crystal  space group  case  functional  remark  result
isolated Al atom on a WS$_{2}$ monolayer under 1.5% in-plane biaxial tensile strain  -  -  DFT-PBEsol  the same calculation in r2SCAN+rVV10 missed its lab check on metal adatoms  adatom adsorption energy, E$_{ads}$ = E(slab+atom) − E(slab) − E(atom) -1.316 eV
copper  Fm$\bar{3}$m  Ni-Cl complex formed by replacing two Cu atoms with one Ni and one Cl, separated by 2.24 Å, their lattice sites by 2.53 Å, 4 host atoms adjacent to both, 108-site supercell  DFT (r2SCAN)  -  relaxation volume change ΔV$_{rel}$ on pairing 0.0 Å^3; largest displacement among the host lattice atoms 0.11 Å; Bader charge on Ni 0.03 e; shortest nickel-copper distance 2.46 Å; displacement of Ni from the ideal lattice site 0.07 Å; Bader charge on Cl -0.60 e
first TS in the Si-O bond-breaking reaction of OH⁻(aq) with the SiO$_{2}$ model cluster Si(OSiH$_{3}$)(OH)$_{2}$-OSiH$_{3}$  -  no further explicit waters, etchant at 1 mol/L, associative path; at this point: Si-O forms and H transfer  ωB97M-V/SMD//B3LYP-D4  -  Wiberg bond order (WBO) of the silicon–oxygen bond to the leaving group 0.65; q$_{IAO}$(central Si) 1.90 e; leaving-oxygen IAO charge -1.03 e; Wiberg bond index (WBI) for the incipient Si–O bond 0.21
low-density a-InGaZnO$_{4}$ (ρ = 5.24 g/cm³)  -  Zn atom (bonded to 4 O; 3.14 Å from the defect) at an O vacancy with one H 2.5 Å away (charge -1; as H on metal; the missing O was bonded to 2 In and 2 Zn; the metals nearest to the vacant site are In at 1.7 Å, Zn at 1.8 Å, In at 2.1 Å, Zn at 2.3 Å and Ga at 3.4 Å)  DFT (r2SCAN)  such values missed their lab check; a learned potential made the glass; it may ionize in a larger cell; metals trap two of the electrons, and in HSE06 such forms are almost never as stable as charge +1  ⁶⁷Zn C_Q -23.8 MHz; electric-field-gradient (EFG) asymmetry η 0.26
the aqueous cleavage of the Al-O bond of Al(OH)2(H2O)-OSi(OH)3 (a cluster model of a silicate of Al) by H2O2 (keeping its O-O bond)  -  3 further explicit waters, etchant at 1 mol/L, a path on which the metal first binds the new group  LC-ωPBE-D3(BJ)/SMD//B3LYP-D4  this method missed its lab check; includes the metal's uptake of water; the metal may hold too few waters; forms with a further bridge, which can be much lower, were left out  free energy of the third activated complex (H transfer) relative to the sum of the individual reactant free energies at 25 °C 35.3 kJ mol⁻¹
non-crystalline Ga-Zn oxide of metal composition Ga:Zn = 5:1  -  O atom (bonded to 3 Ga; 2.96 Å from the defect) at an O vacancy (charge +2; the missing O was bonded to 3 Ga; nearest metals Ga at 1.9 Å, Ga at 2.6 Å, Ga at 2.8 Å, Ga at 3.0 Å and Ga at 3.0 Å)  DFT (r2SCAN)  not checked against measurements; a learned potential made the glass; includes a lasting rearrangement of the glass; without the cell's charged background, about 0.2 eV higher per unit of positive charge; with the core hole its sign may differ  O 1s binding energy shift without final-state effects, relative to the O average in the defect-free film 0.33 eV; initial-state O 1s core-level binding energy shift relative to the same atom in the defect-free structure -0.14 eV
water attack on Si(OH)$_{3}$-F with Si–F bond rupture in aqueous media  -  no extra explicit H2O, [etchant] = 1 M, associative mechanism  PBE0-D3(BJ)/SMD//B3LYP-D4  this method missed its lab check  Gibbs energy change ΔG for forming the prereaction complex from the separated reactants at 25 °C 2.6 kJ mol⁻¹; G$_{rel}$ of the intermediate (adduct, 25 °C, separated reactants as reference) 41.1 kJ mol⁻¹; free-energy change from the separated reactants to the second transition state (Si–F bond scission accompanied by hydrogen transfer) at 25 °C 130.6 kJ mol⁻¹; ΔG of the product complex vs. separated reactants (25 °C) 35.8 kJ mol⁻¹
the reaction Cu(hfac)2(g) + 5/2 [AlH(CH3)2]3(g) → CuAl(s) + Al(hfac)(CH3)2(g) + 11/2 AlH2(CH3)(g) + 7/2 CH3CCH(g) + 2 CO(g) + 6 HF(g)  -  hfac: hexafluoroacetylacetonate  optB88-vdW//rev-vdW-DF2  this method missed its lab check, putting depositions too far uphill  ZPE-uncorrected reaction energy (electronic energies only) 12.63 eV; reaction Gibbs energy at 200 °C with all gaseous species at partial pressures of 1 bar 0.84 eV; reaction Gibbs energy at 300 °C with all gaseous species at partial pressures of 1 bar -1.34 eV; reaction Gibbs energy at 400 °C with all gaseous species at partial pressures of 1 bar -3.50 eV
α-cristobalite SiO2(101) with 4.9 single silanols per nm²  -  band of the O-H stretch of weakly hydrogen-bonded OH bonded to Si (the lower in wavenumber of 2 such; one mode per cell) at the reacting site before the step O-H* + Hf(NEtMe)4 → O-Hf(NEtMe)3* + HNEtMe, 1.6 nm² cell  r²SCAN+rVV10  -  average length of the stretching bonds 0.968 Å; Cartesian harmonic force constant k coupling the two atoms along their bond 47.1 eV/Å²; H-bond contact distance between H and O 2.30 Å
atomic N adsorbed on hydroxylated α-Al2O3(0001), with 5.1 terminal OH and 5.1 bridging OH per nm²  -  coverage 0.73 per nm², reacted: NH (with H from the surface, on Al and O)  ωB97M-V//r²SCAN+rVV10  not checked against measurements; other products may be lower  reactive adsorption energy E$_{ads}$ vs. gas-phase adsorbate (more negative = stronger binding) -1.51 eV
the transition state of the gas-phase ligand exchange MoCl4 + Al(C2H5)3 → Mo(C2H5)Cl3 + Al(C2H5)2Cl  -  triplet path, step 2 of 2  ωB97X-V  -  magnitude of the imaginary vibrational frequency 47 cm⁻¹; Mo···Al separation in the additional bonding contact between the reactants 2.87 Å; Mayer bond index of the additional Mo–Al bond joining the two reactants 0.14; sum of Hirshfeld atomic charges Σq over the fragment from reactant 1 -0.12 e; total spin population on the atoms of the first reactant 1.96
silicon  -  Fe interstitial defect paired with substitutional Au, charge -1, spin 2, about Cs symmetry, nucleus: Si with 4 Si at 2.33 to 2.36 Å, 4.74 Å from the atom with the most spin, mean of 2 alike  DD-PBE0 on HSE06 geometries  the ground state is unsure  net unpaired spin inside the atomic Voronoi polyhedron 0.047 electrons
tungsten  Im$\bar{3}$m  W-site Au at an edge dislocation with b ∥ ⟨100⟩, b = ⟨100⟩, line direction ⟨011⟩, slip plane (011), defect spacing of 8.9 Å along the line  RPBE on PBEsol geometries  the same calculation in r2SCAN missed its lab check  E$_{b}$ to the dislocation, positive if attractive 1.91 eV
zinc-blende GaP  F-43m  vacancy of P, net spin 0 μB at charge +3 and 1 μB at charge +2  DD-r²SCAN + one-dimensional multiphonon theory with HSE06 coupling  one charge is never the lowest (negative U); such values missed their lab check badly, and real capture can be far faster  direct multiphonon hole capture cross-section at 300 K, charge state +2 1.3e-20 cm²
non-crystalline In-Ga oxide of metal composition In:Ga = 1:2  -  Ga atom (bonded to 4 O; to 6 O without the defect; 2.44 Å from the defect) at an O vacancy holding one H (charge -1; as H on metal; the missing O was bonded to 3 Ga; nearest metals Ga at 1.9 Å, Ga at 2.1 Å, Ga at 2.4 Å, Ga at 2.7 Å and Ga at 3.4 Å)  DFT (r2SCAN)  such values missed their lab check; a learned potential made the glass; it may ionize in a larger cell; metals trap two of the electrons, and in HSE06 such forms are almost never as stable as charge +1  ⁷¹Ga quadrupole coupling C_Q (eQV_zz/h) 23.8 MHz; electric-field-gradient (EFG) asymmetry η 0.53
clean Mo(110)  -  band of the symmetric N-C stretch of CH3 bonded to N (one mode per cell) at the reacting site after the step SiMe3(NMe2) → SiMe3* + NMe2*, A$_{cell}$ = 1.1 nm²  rev-vdW-DF2  not checked against measurements; the product may have lower forms  absolute IR intensity A per cell (E-field perpendicular to the surface) 5.8 km/mol